Calculated properties

| Compound | Symmetry | System | expt. | Theory | Compression modulus [GPa] |
|---|---|---|---|---|---|
| Ca3In2 | P4/mbm | - | - | AM05 | 32 |
| In3Sn | Cmmm | - | - | DFT-PBE | 38 |
| In2GaP3 | P3m1 | on the lattice of In2GaAs3 | - | PET-OMat-S (machine-learned potential) | 33 |
| W4Se5Te3 | Pm | - | - | PET-OMat-S+D3(BJ) (machine-learned potential) | 51 |
| Al4PAs2Sb | Pm | - | - | PET-MAD-S 1.6 (machine-learned potential) | 65 |
| Zn2Cd2HgSe5 | P3m1 | - | - | PET-MAD-S 1.6 (machine-learned potential) | 51 |
| Ti2Nb2CN3 | Pmmm | - | - | PET-OMAD-S (machine-learned potential) | 277 |
| zinc blende CuCl | F-43m | - | bulk modulus 39.3 GPa (sphalerite) | DFT-PBE | 49 |
| Ga3P2As | P3m1 | - | - | DFT-PBE | 70 |
| CSi13 | R3 | - | - | DFT-PBEsol | 104 |
| W3VSi5 | Imm2 | - | - | SevenNet-0 (machine-learned potential) | 198 |
| Zr2CrCN2 | P-3m1 | - | - | PET-OMat-S (machine-learned potential) | 242 |
| B1 LuSe | - | - | - | DFT-PBEsol | 94 |
| In2GaAlS6 | R3 | - | - | MACE-MPA-0 (machine-learned potential) | 71 |
| CdZn3S4 | P3m1 | - | - | DFT-PBEsol | 72 |
| CdZnAsCl | R3m | - | - | PET-OMAD-S (machine-learned potential) | 29 |
| SiGe | Pmma | - | - | DFT-PBEsol | 82 |
| Ga6PAs5 | P3m1 | - | - | PET-OMat-S (machine-learned potential) | 62 |
| Pb3ZrTi2O9 | P4mm | - | - | SevenNet-0 (machine-learned potential) | 59 |
| Sr2HfNbO6 | P4/mmm | - | - | SevenNet-l3i5 (machine-learned potential) | 159 |
| WTa5Cr2N8 | C2/m | - | - | MACE-MPA-0 (machine-learned potential) | 354 |
| RuAl | Pm-3m | in the unit cell of NiAl | unstrained RuAl (Pm-3m): bulk modulus 208 GPa | DFT-PBEsol | 359 |
| rock salt VC | - | - | - | DFT-PBEsol | 329 |
| Ge3N4 | P31c | - | bulk modulus 178 GPa (α) | DFT-PBEsol | 174 |